Crystal & Symmetry & Case & Theory & Defect–defect interaction energy (negative if attractive) [eV] \\
\hline
Pt3K6Ge2C16N18 & P1 & near configuration & GGA-PBEsol & 0.013 \\